First-principles data

am-InGaZnO₄, O atom (neighbours Ga at 1.80 Å (which has 4 O), Zn at 1.93 Å (4 O), In at 2.09 Å (5 O)), defect-free, quenched sample 1, rearranged to a lower-energy structure, broadened by 1 eV, energy axis aligned to the experimental ZnO peak by r2SCAN with half a core hole (remark: such values missed their lab check; a learned potential made the glass) → photon energy at which the O K-edge absorption cross section first reaches 0.25 Mb 531.82 eV, centroid energy of the O K-edge absorption spectrum between 528 and 548 eV 539.09 eV, energy of the 1st of 3 peaks in the oxygen K-edge X-ray absorption spectrum 535.2 eV, energy of the 2nd of 3 maxima in the oxygen K-edge X-ray absorption spectrum 538.9 eV, energy position of peak 3 of 3 in the O K-edge absorption spectrum 545.0 eV